r2SCAN+rVV10 run on NH4OCN [P4/nmm] finished: electron band mass = 0.60 m_0
r2SCAN run on LiCuRhF6 [C2/c] finished: electron band mass = 48.00 m_0
r2SCAN+rVV10 run on K2ZrI2Br4 [C2/m] finished: electron band mass = 2.40 m_0
r2SCAN+rVV10 run on K2NaHoCl6 [P2_1/c] finished: electron band mass = 11.00 m_0
r2SCAN+rVV10 run on RbAcSnS3 [P2_1/m] finished: electron band mass = 0.55 m_0
r2SCAN run on AgCu2F8 [I222] finished: electron band mass = 4.00 m_0
r2SCAN+rVV10 run on Ag2OsBr6 [R-3] finished: electron band mass = 4.40 m_0
r2SCAN run on GdZnAsO [P4/nmm] finished: electron band mass = 0.33 m_0
r2SCAN+rVV10 run on Tl2SbBr5 [C2] finished: electron band mass = 0.39 m_0
r2SCAN+rVV10 run on ordered Rb0.5Na1.5AgAs [Pm] finished: electron band mass = 0.26 m_0
r2SCAN run on Cs2RbScF6 [Fm-3m] finished: electron band mass = 0.48 m_0
r2SCAN+rVV10 run on C10H17O2PS [C2] finished: electron band mass = 2.70 m_0
r2SCAN+U run on Cs2LiNiF6 [C2/m] finished: electron band mass = 35.00 m_0
r2SCAN+rVV10 run on Ba4PHS2 [Imma] finished: electron band mass = 0.57 m_0
r2SCAN run on anhydrous magnesium sulfate (MgSO4) [I4_1/amd] finished: electron band mass = 0.49 m_0
r2SCAN+rVV10 run on AlRhCl6 [C2] finished: electron band mass = 4.40 m_0
r2SCAN+rVV10 run on iridium tribromide (IrBr3) [C2/m] finished: electron band mass = 1.40 m_0
r2SCAN+U run on Ba3Mo2O8 [C2] finished: electron band mass = 6.70 m_0
r2SCAN run on CdNpMoO6 [P4_2nm] finished: electron band mass = 3.10 m_0
r2SCAN run on Cs3AcNp2O9 [P-3m1] finished: electron band mass = 7.10 m_0
r2SCAN+rVV10 run on Ga2S3 [Cmc21] finished: electron band mass = 0.56 m_0
r2SCAN+rVV10 run on Tl2HfSe3 [P2_1/m] finished: electron band mass = 0.78 m_0
r2SCAN+rVV10 run on Gd2CI2 [P-3m1] finished: electron band mass = 0.59 m_0
r2SCAN run on ordered Ba0.5Ca0.5ZrO3 [Cmmm] finished: electron band mass = 0.56 m_0